Simulation summary

[DD-PBE0 on HSE06 geometries] ZB GaAs, substitutional vanadium on the Ga site, spin-3/2 defect with charge -1 in a roughly C_3v configuration: total spin-up minus spin-down population of the As atoms = 0.09 electrons, total spin-up minus spin-down population of the Ga atoms = 0.25 electrons, total spin-up minus spin-down population of the V atoms = 2.66 electrons